Computed values

Compound & Space group & System & Functional & Remark & Result \\
\hline
Zr$_5$Sb$_3$P & P6$_3$/mcm, no. 193 & r2SCAN structure & LAK & - & ballistic conductance per unit area across the (0001) plane 0.441 ×10¹⁵ S/m²; ballistic conductance per unit area across the (10-10) plane 0.335 ×10¹⁵ S/m²; ballistic conductance per unit area across the (11-20) plane 0.337 ×10¹⁵ S/m²; ballistic conductance per unit area across the (10-11) plane 0.407 ×10¹⁵ S/m² \\
stepped Cu(100) surface with a single Co adatom at a close-packed step & - & - & GGA-PBEsol & - & adatom energy at the step bottom relative to the terrace -0.525 eV \\
adlayer of tmeda on Al/Ni-terminated NiAl(110) & - & 1.64 nm² cell, tmeda: tetramethylethylenediamine & rev-vdW-DF2 & - & Φ at 2.4 adsorbates per nm² 2.82 eV; mean net charge per adsorbate from Bader analysis, coverage 2.4 per nm² -0.13 e \\
gas-phase ion-pair dissociation e⁻ + C$_2$F$_3$ → CF$_2$C⁺ + F⁻ + e⁻ & - & parent molecule: trifluorovinyl radical & B2GP-PLYP-D3(BJ)//ωB97X-D3(BJ) & not checked against measurements & minimum energy thermochemically required for the reaction at 0 K 11.88 eV \\